First-principles data

SrScP (space group P4/nmm, No. 129), (100) face, film thickness 4.2 Å / MS1 / density of states within about 0.2 eV of the Fermi level 1.033 states/eV per atom
LaLuS3 (space group Pnma, No. 62) / PET-OMAD-S (machine-learned potential) / volume 24 Å³/atom
Nb7Ru (space group I4/mmm, No. 139), (100) face, film thickness 9.1 Å / DFT (r2SCAN) / mean distance to the nearest neighbour 2.712 Å / distance between the film's outermost nuclei 6.990 Å / shortest distance between two atoms 2.596 Å
Mg3Y2Cu (space group R-3m), neutral Y vacancy, 24-atom cell, from the pure elements / r2SCAN+D3(BJ)+SOC / formation energy 2.1 eV